Computed values

outward diffusion of F at the Mo/Si-terminated tetragonal MoSi2(110) surface, the most weakly bound atom of an adsorbed layer of 9.3 F atoms/nm² (5 per cell), with the others left on the surface, from its most stable site 2.15 to 4.3 Å deep to that on the surface / BEEF-vdW on rescaled rev-vdW-DF2 geometries (remark: not checked against measurements; metastable, as a structure with a displaced host atom lies lower; a lower route may have been missed; the saddle leads to a state with another adatom moved; not the effective barrier, as the route passes a lower minimum that would trap the atom) / ETS − EIS without zero-point energy: -0.01 eV
chlorine out-diffusion at the Si-terminated C49-TiSi2(021) surface, axes a < c < b, 1.2 Cl atoms/nm², from its most stable site 2.37 to 4.73 Å deep to that up to 2.37 Å deep / RPBE on rescaled rev-vdW-DF2 geometries (remark: not checked against measurements; the real surface would probably be partly covered by its own adatoms; metastable, as a structure with a displaced host atom lies over 1 eV lower; the saddle leads to a state with a displaced host atom; not the effective barrier, as the route passes a lower minimum that would trap the atom) / ETS − EIS without zero-point energy: 0.69 eV
inward diffusion of F at the Si-terminated TaSi2(10-12) surface, the most weakly bound atom of an adsorbed layer of 4.9 F atoms/nm² (5 per cell), with the others left on the surface, from its most stable site up to 2.15 Å deep to that 2.15 to 4.3 Å deep / RPBE on rescaled rev-vdW-DF2 geometries (remark: not checked against measurements; a host atom moved far off its site; a lower route may have been missed; the saddle leads to a state with a displaced host atom; not the effective barrier, as the route passes a lower minimum that would trap the atom) / ETS − EIS without zero-point energy: 1.04 eV
F diffusion into the stepped Rh(211) surface, 1.4 × 10¹⁴ F atoms/cm², migration from the most favorable site no deeper than 2.15 Å to the most favorable one 2.15–4.3 Å deep / BEEF-vdW on rescaled rev-vdW-DF2 geometries (remark: not checked against measurements; a host atom moved far off its site; the saddle leads to a state with a displaced host atom; not the effective barrier, as the route passes a lower minimum that would trap the atom) / ETS − EIS without zero-point energy: 1.41 eV
fluorine in-diffusion at the Al-terminated (001) surface of θ-CuAl2, 5.5 F/nm² adlayer (4/cell), weakest-bound atom, subsurface ≤ 2.15 Å deep → 2.15–5 Å deep, most stable site of each range, rest on the surface / r2SCAN+rVV10 on rescaled rev-vdW-DF2 geometries (remark: not checked against measurements; not the effective barrier, as the route passes a lower minimum that would trap the atom) / ETS − EIS without zero-point energy: 1.78 eV
inward diffusion of O at the Al/Co-terminated CoAl(110) surface, the most weakly bound atom of an adsorbed layer of 10.3 O atoms/nm² (7 per cell), with the others left on the surface, from its most stable site up to 2.15 Å deep to that 2.15 to 4.3 Å deep / BEEF-vdW on rescaled rev-vdW-DF2 geometries (remark: not checked against measurements; metastable, as a structure with another adatom moved lies lower; not the effective barrier, as the route passes a lower minimum that would trap the atom) / ETS − EIS without zero-point energy: 1.35 eV